DFT results

Calculations on ZrPt3S3Se5 (Pm) with rVV10 yield a frequency of the lowest Γ-point optical mode (negative values denote imaginary frequencies) of 24.38 1/cm.
Calculations on Cu2Ge2Y (I4/mmm) with HSE06 hybrid DFT yield a density of states within about 0.2 eV of the Fermi energy of 0.177 states/eV per atom.